Formula  Space group  Case  Method  Remark  Result  expt.
(H3O)Fe(AsF6)2F  Pnma, #62  -  r2SCAN+U+rVV10  -  formation enthalpy -2.1 eV atom⁻¹  -
BaZnPtTe3  Pmn21, #31  -  r²SCAN  -  ρ 7.08 g/cc; signed distance to the hull of all other phases (positive above) 118 meV/atom; cohesive energy per atom 3.60 eV atom⁻¹  -
In2W2O5  Pbca, #61  -  r²SCAN  -  net magnetic moment μ 0.0 μB per atom  -
GdNi3O6  C2/m, #12  -  r2SCAN+U  the magnetic order is undecided  maximum local moment m_max 6.86 μB; μ_0M_s 0.00 T; FM stabilisation energy against the most favourable competing order -2 meV per magnetic atom  -
rocksalt CaTe  -  spin-restricted  r²SCAN  -  formation enthalpy -1.9 eV atom⁻¹  CaTe (B1, Fm-3m): formation enthalpy = -263.6 kJ/mol (298.15 K)
Li2MgAs2  C2/m, #12  -  r2SCAN+rVV10  -  net magnetic moment μ 0.0 μB per atom  -
CaCoBH  P4/nmm  -  r²SCAN  -  G 64 GPa; elastic modulus 156 GPa  -
BaMn2BiAs  I4mm, #107  -  r²SCAN  -  G 23 GPa; elastic modulus 59 GPa  -
Zn2Ti3O8  Cmce, #64  -  r²SCAN  -  ρ 4.51 g/cc; signed distance to the hull of all other phases (positive above) 111 meV/atom; cohesive energy per atom 5.77 eV atom⁻¹  ZnTi1.5O4 (alloy, spinel, Fd-3m): density = 4.52 g/cm³ (X-ray density)
Sr4O3  R-3m, #166  -  r²SCAN  -  ρ 4.45 g/cc; cohesive energy per atom 4.70 eV atom⁻¹; D(EF) 0.307 per eV per atom  -
NaYV2O6  Pmn21, #31  -  r²SCAN  the magnetic order is undecided  net magnetic moment μ 0.2 μB per atom  -
CoPtGa2O6  Pcca, #54  -  r2SCAN+U  the magnetic order is undecided  maximum local moment m_max 2.56 μB; μ_0M_s 0.00 T; FM stabilisation energy against the most favourable competing order -1 meV per magnetic atom  -
Mn3Al  P63/mmc  (21-31) surface  r²SCAN  -  work function Φ 4.0 eV  -
CaBr2F8  I422, #97  -  r2SCAN+rVV10  -  volume per atom 15 Å³ per atom  -
La2MgPtSe5  P21, #4  -  PET-MAD, harmonic, on a structure that the potential relaxed and DFT didn't  -  frequency of the softest zone-centre optic mode with a machine-learning interatomic potential (negative when imaginary) 12 cm⁻¹; highest zone-centre mode wavenumber from an ML force field neglecting LO/TO splitting 348 cm⁻¹; phonon ω_min over cell-doubling q (ML potential, < 0 if imaginary) 6 cm⁻¹; most negative phonon frequency (MLIP, 0 if no imaginary modes) 0 cm⁻¹; MLIP maximum phonon frequency 348 cm⁻¹; average phonon frequency from a machine-learning interatomic potential 131 cm⁻¹  -
AlO(NO3)  Pnma  -  HSE  -  calculated bandgap energy 4.8 eV  -